Computed values

Task: estimate the r²SCAN result for Cu$_2$Rh (space group P$\bar{3}$m1, #164).
Answer: mass per unit volume 10.25 g cm⁻³, formation energy ΔE$_{cp}$ relative to the most competing phases 34 meV/atom, cohesion energy 4.38 eV atom⁻¹ and DOS(E$_F$) 0.54 per eV per atom

Task: estimate the optB86b-vdW result for Sr3Ir (space group Cmcm).
Answer: mass per unit volume 5.42 g cm⁻³, formation energy ΔE$_{cp}$ relative to the most competing phases 2 meV/atom and DOS(E$_F$) 0.62 per eV per atom

Q: What does r²SCAN+rVV10 give for CaAs (space group P$\bar{6}$2m, #189)?
A: The mass per unit volume is 3.68 g cm⁻³, the formation energy ΔE$_{cp}$ relative to the most competing phases is -35 meV/atom and the cohesion energy is 3.94 eV atom⁻¹.

Task: estimate the r²SCAN+rVV10 result for GaInAs$_2$ (space group I$\bar{4}$2d, #122).
Answer: mass per unit volume 5.52 g cm⁻³, formation energy ΔE$_{cp}$ relative to the most competing phases 8 meV/atom and cohesion energy 3.34 eV atom⁻¹

Task: estimate the r²SCAN result for YInN2 (space group Pmma).
Answer: mass per unit volume 6.04 g cm⁻³, formation energy ΔE$_{cp}$ relative to the most competing phases 109 meV/atom and cohesion energy 4.94 eV atom⁻¹

Task: estimate the r²SCAN result for SnCoSc (space group Pnma, #62) (nonmagnetic calculation).
Answer: mass per unit volume 6.85 g cm⁻³, cohesion energy 4.41 eV atom⁻¹ and DOS(E$_F$) 0.304 per eV per atom

Q: What does r²SCAN+rVV10 give for InAsTe$_3$ (space group Cm, #8)?
A: The mass per unit volume is 6.38 g cm⁻³ and the cohesion energy is 2.82 eV atom⁻¹.

Q: What does r²SCAN give for Cu2InAlTe4 (space group I-4)?
A: The mass per unit volume is 5.61 g cm⁻³, the formation energy ΔE$_{cp}$ relative to the most competing phases is 3 meV/atom and the cohesion energy is 3.25 eV atom⁻¹.

Q: What does r²SCAN0 give for Ca7PbMg24O32 (space group Fmmm)?
A: The mass per unit volume is 3.94 g cm⁻³ and the formation energy ΔE$_{cp}$ relative to the most competing phases is 144 meV/atom.

Task: estimate the r²SCAN result for Ti24Mo8C24N (space group Pm) (no spin).
Answer: mass per unit volume 5.82 g cm⁻³, cohesion energy 6.85 eV atom⁻¹ and DOS(E$_F$) 0.368 per eV per atom

Task: estimate the r²SCAN result for Fe$_2$ThSi$_2$ (space group I4/mmm, #139).
Answer: mass per unit volume 8.08 g cm⁻³, formation energy ΔE$_{cp}$ relative to the most competing phases -40 meV/atom, cohesion energy 5.46 eV atom⁻¹ and DOS(E$_F$) 0.48 per eV per atom

Q: What does r²SCAN give for Y$_{16}$Si$_{31}$P (space group Fmm2, #42)?
A: The mass per unit volume is 4.16 g cm⁻³, the formation energy ΔE$_{cp}$ relative to the most competing phases is 119 meV/atom, the cohesion energy is 5.02 eV atom⁻¹ and the DOS(E$_F$) is 0.43 per eV per atom.

As measured, ZnCO3 (R-3c) has a density of 4398 kg/m³, or 4.398 g/cm³ (293 K).
Task: estimate the r²SCAN+rVV10 result for calcite-type ZnCO$_3$.
Answer: mass per unit volume 4.51 g cm⁻³, formation energy ΔE$_{cp}$ relative to the most competing phases -127 meV/atom and cohesion energy 5.21 eV atom⁻¹

Task: estimate the r²SCAN result for ZnHf3N2 (space group P63/mmc).
Answer: mass per unit volume 12.31 g cm⁻³, formation energy ΔE$_{cp}$ relative to the most competing phases 102 meV/atom, cohesion energy 6.37 eV atom⁻¹ and DOS(E$_F$) 0.54 per eV per atom

Task: estimate the r²SCAN+rVV10 result for InCdSbTe (space group Pmn2$_1$, #31).
Answer: mass per unit volume 5.70 g cm⁻³ and cohesion energy 2.65 eV atom⁻¹

Task: estimate the r²SCAN result for Ir$_5$LaSi$_2$ (space group Immm, #71).
Answer: mass per unit volume 14.75 g cm⁻³, formation energy ΔE$_{cp}$ relative to the most competing phases 50 meV/atom and DOS(E$_F$) 0.66 per eV per atom

Task: estimate the r²SCAN result for Al$_4$CuMn$_3$ (space group Pmmm, #47).
Answer: mass per unit volume 5.17 g cm⁻³, formation energy ΔE$_{cp}$ relative to the most competing phases 17 meV/atom, cohesion energy 3.78 eV atom⁻¹ and DOS(E$_F$) 0.34 per eV per atom

Task: estimate the r²SCAN result for Zn$_2$TeO$_5$ (space group C2/c, #15).
Answer: mass per unit volume 6.30 g cm⁻³, formation energy ΔE$_{cp}$ relative to the most competing phases 16 meV/atom and cohesion energy 3.79 eV atom⁻¹

Task: estimate the r²SCAN+rVV10 result for Zn$_2$CdMg$_2$Se$_5$ (space group Imm2, #44).
Answer: mass per unit volume 4.57 g cm⁻³, formation energy ΔE$_{cp}$ relative to the most competing phases 21 meV/atom and cohesion energy 3.23 eV atom⁻¹

Task: estimate the r²SCAN result for In$_5$Se (space group C2/m, #12).
Answer: mass per unit volume 6.54 g cm⁻³, cohesion energy 2.59 eV atom⁻¹ and DOS(E$_F$) 0.35 per eV per atom

Task: estimate the r²SCAN result for Ga$_6$Sr$_5$O$_{14}$ (space group Cmc2$_1$, #36).
Answer: mass per unit volume 4.86 g cm⁻³, formation energy ΔE$_{cp}$ relative to the most competing phases 7 meV/atom and cohesion energy 5.19 eV atom⁻¹

Q: What does r²SCAN give for GaLi$_5$Ge$_2$O$_8$ (space group P2$_1$, #4)?
A: The mass per unit volume is 3.70 g cm⁻³, the formation energy ΔE$_{cp}$ relative to the most competing phases is 22 meV/atom and the cohesion energy is 4.71 eV atom⁻¹.

Task: estimate the r²SCAN result for NbTi$_5$C$_3$ (space group C2/m, #12).
Answer: mass per unit volume 5.09 g cm⁻³, formation energy ΔE$_{cp}$ relative to the most competing phases 63 meV/atom, cohesion energy 6.54 eV atom⁻¹ and DOS(E$_F$) 0.75 per eV per atom

Q: What does r²SCAN give for Er$_2$B$_4$C (space group Immm, #71)?
A: The mass per unit volume is 8.21 g cm⁻³, the formation energy ΔE$_{cp}$ relative to the most competing phases is -15 meV/atom and the DOS(E$_F$) is 0.20 per eV per atom.